When a chromium-on-silicon substitution in zinc-blende SiGe (atomically ordered alloy, net magnetization 2 μB/cell (q = 0), 3 μB/cell (q = -1)) is calculated with HSE06 + one-dimensional multiphonon theory (remark: may be a broken-symmetry spin state; from an extrapolated curve; other routes probably dominate; such values missed their lab check badly, and real capture can be far faster), the hole capture cross-section σ_p at 150 K via direct multiphonon emission, defect charge q = -1 before capture is 1.7e-23 cm², the hole capture cross-section σ_p at 450 K via direct multiphonon emission, defect charge q = -1 before capture is 4.4e-18 cm², the hole trapping coefficient at 300 K via direct multiphonon emission, trap charge state -1 prior to capture is 1.5e-12 cm³/s and the local Arrhenius activation energy of the cross-section for capturing a hole at charge -1, near 300 K is 0.28 eV.